{"compound": "theta-Al2O3", "space_group": "C2/m", "system": "F on O's site, charge 0, spin 1/2, on the O site with 3 Al at a mean 1.79 Å, about Cs symmetry, nucleus: Al with 3 O at 1.75 to 1.81 Å and 1 F at 1.97 Å, with the most spin, mean of 2 alike", "method": "DFT-HSE06", "remark": "this charge is never the stable one; the isotropic part lacks core polarization", "principal ²⁷Al hyperfine value (smallest in size) [MHz]": 498, "principal ²⁷Al hyperfine value (middle in size) [MHz]": 498, "principal ²⁷Al hyperfine value (largest in size) [MHz]": 580}
{"compound": "wurtzite AlN", "space_group": "P63mc", "system": "Si on Al's site, charge 0, spin 1/2, about Cs symmetry, nucleus: Al with 4 N at 1.87 to 1.90 Å, 3.13 Å from the atom with the most spin, mean of 2 alike", "method": "DFT-HSE06", "remark": "this charge is never the stable one; the isotropic part lacks core polarization", "principal ²⁷Al hyperfine value (smallest in size) [MHz]": 24.5, "principal ²⁷Al hyperfine value (middle in size) [MHz]": 24.9, "principal ²⁷Al hyperfine value (largest in size) [MHz]": 29.3}